Computed values

Within rev-vdW-DF2, the conversion of surface-bound CH3CH2I to surface-bound CH3CHI and one H adatom on Mo(110) with acac preadsorbed at an areal density of 2.3 nm⁻² (1.75 nm² cell, acac: acetylacetonate) (remark: this method missed its lab check on clean surfaces' barriers; an adsorbed state may be short-lived; the layer has a lower arrangement that the search missed) is found to have an Ea of the reverse step, with the products adsorbed apart as the reference of 0.92 eV.
A Zn atom (bonded to 4 O; to 5 O without the defect; 2.35 Å from the defect) at an O vacancy (charge +2; the missing O was bonded to 5 Zn; nearest metals Zn at 2.3 Å, Zn at 2.3 Å, Zn at 2.4 Å, Zn at 2.6 Å and Zn at 2.7 Å) in a-GaZnO (Ga:Zn = 1:5) was studied in HSE06 on r²SCAN geometries (remark: such values missed their lab check; a learned potential made the glass; includes a lasting rearrangement of the glass; the sign means little, as η is near 1), where its ⁶⁷Zn quadrupolar coupling constant C_Q equals -16.4 MHz.